First-principles data

## Fe11Co2Rh3 [Pm-3m, no. 221], double counting: fixed, bands: r2scan, kelvin: 600
r2SCAN+DMFT at 600 K with a fixed double counting, paramagnetic results
paramagnet's gap by DMFT: 0.0 eV
paramagnet's largest lasting local moment along one axis by DMFT: 2.41 μB
largest instantaneous local moment along one axis by DMFT: 2.68 μB

## VSb2 [I4/mcm], double counting: fixed, bands: pbesol, kelvin: 600
PBEsol+DMFT at 600 K with a fixed double counting, paramagnetic results
paramagnet's gap by DMFT: 0.0 eV
mass enhancement by DMFT: 1.83
electronic heat capacity coefficient γ by DMFT, per formula unit: 16.5 mJ/(mol K²)
paramagnet's largest lasting local moment along one axis by DMFT: 0.95 μB
largest instantaneous local moment along one axis by DMFT: 2.16 μB

## ZnMo2O6 [P321, no. 150], double counting: following, bands: r2scan, kelvin: 600
r2SCAN+DMFT at 600 K, paramagnetic results
paramagnet's gap by DMFT: 0.0 eV
paramagnet's largest lasting local moment along one axis by DMFT: 0.49 μB
largest instantaneous local moment along one axis by DMFT: 1.65 μB

## ZnV4S8 [F-43m, no. 216], double counting: fixed, bands: pbesol, kelvin: 600
PBEsol+DMFT at 600 K with a fixed double counting, paramagnetic results
paramagnet's gap by DMFT: 0.0 eV
paramagnet's largest lasting local moment along one axis by DMFT: 0.98 μB
largest instantaneous local moment along one axis by DMFT: 2.00 μB

## YFeOs [Imma, no. 74], double counting: fixed, kelvin: 600
r2SCAN+DMFT at 600 K with a fixed double counting, paramagnetic results
paramagnet's gap by DMFT: 0.0 eV

## TaMoFe4 [P63mc], double counting: fixed, bands: pbesol, kelvin: 600
PBEsol+DMFT at 600 K with a fixed double counting, paramagnetic results
paramagnet's gap by DMFT: 0.0 eV
mass enhancement by DMFT: 1.87
electronic heat capacity coefficient γ by DMFT, per formula unit: 38.7 mJ/(mol K²)
paramagnet's largest lasting local moment along one axis by DMFT: 0.83 μB
largest instantaneous local moment along one axis by DMFT: 2.01 μB

## Mn2GaN [P63/mmc], double counting: following, bands: r2scan, kelvin: 600
r2SCAN+DMFT at 600 K, paramagnetic results
paramagnet's gap by DMFT: 0.0 eV
lasting local moment by DMFT: 2.85 μB
instantaneous local moment by DMFT: 3.25 μB

## NbC6 [R-3m, no. 166], u: 4.0, j: 0.0, double counting: fixed, bands: pbesol, kelvin: 600
PBEsol+DMFT at 600 K with U = 4 eV, J = 0 eV and a fixed double counting, paramagnetic results
paramagnet's gap by DMFT: 0.0 eV
mass enhancement by DMFT: 1.40
electronic heat capacity coefficient γ by DMFT, per formula unit: 11.7 mJ/(mol K²)
paramagnet's largest lasting local moment along one axis by DMFT: 0.40 μB
largest instantaneous local moment along one axis by DMFT: 1.55 μB